{"formula": "the reaction Al(CH3CH(CH2)CH3)2(CH3)* → Al(CH3CH(CH2)CH3)2* + CH3* on Al-terminated D023-ZrAl3(110)", "xc": "RPBE//rev-vdW-DF2", "remark": "this method puts whole depositions too far uphill", "reaction energy (each species adsorbed separately) [eV]": -0.23}
{"formula": "otherwise clean Si(111)2×2 with adatoms", "case": "reaction F* + H* → HF(g) (recombinative desorption) at an adatom and the nearest rest atom (Ge-F and Ge-H), A = 1.54 nm² per surface cell", "xc": "HSE06-D3(BJ)//r2SCAN+rVV10", "remark": "not checked against measurements", "reaction energy (to the separated products) [eV]": 1.33, "reaction energy (to the adsorbed products, before desorption) [eV]": 1.27, "desorption energy of the gaseous product [eV]": 0.06}